{"compound": "wolframite indium tantalate", "system": "zinc-for-indium substitution, dopant: Zn, 25%", "method": "OFR2", "total spin magnetic moment of the cell [μB]": 1, "highest spin moment of any atom [μB]": 0.104}
{"compound": "Mg2ZrRh", "space_group": "P4mm", "system": "(110) surface, 4.6 Å film", "method": "rMS-RPBEl", "vacuum work function [eV]": 3.62}
{"compound": "Ba-Pt-Ni-Al compound BaPtNiAl5", "space_group": "Imm2", "system": "(100) face, 6.2 Å thick", "method": "mBEEF", "calculated electronic band gap [eV]": 0.00}
{"compound": "Zn3STe2", "space_group": "P63mc", "system": "neutral S vacancy, 36-atom cell", "method": "HSE06 hybrid DFT", "calculated width of the largest electronic gap close to EF [eV]": 1.468, "calculated electronic gap between occupied and empty levels [eV]": 1.468}
{"compound": "Na2Te2AsPO10", "space_group": "P1", "method": "MACE-MPA-0 (machine-learned potential)", "G_VRH [GPa]": 20.92, "Young's modulus E in the Hill approximation [GPa]": 51.40, "maximum phonon frequency at Γ (simulation cell) [1/cm]": 1049, "mixing energy relative to NaTePO5 and NaTeAsO5 in the P-1 structure [meV/atom]": 0.841, "ν_VRH": 0.229, "longitudinal wave speed cL in a polycrystal [km s⁻¹]": 3.873}
{"compound": "Sc-Cu-In compound Sc2Cu2In", "space_group": "P4/mbm", "system": "(101) face, 12.3 Å thick", "method": "DFT (PBEsol)", "DOS near EF (about ±0.2 eV) [states/eV per atom]": 0.818}
{"compound": "nickel indium antimonide (Ni6InSb)", "space_group": "P-6m2", "method": "HSE06 hybrid DFT", "DOS near EF (about ±0.4 eV) [states/eV per atom]": 0.443}
{"compound": "TiPtTe4", "space_group": "P-3m1", "system": "Sb substituting for Pt, 1 in 4", "method": "r²SCAN+D3(BJ)", "energy of substitution [eV]": 1.70}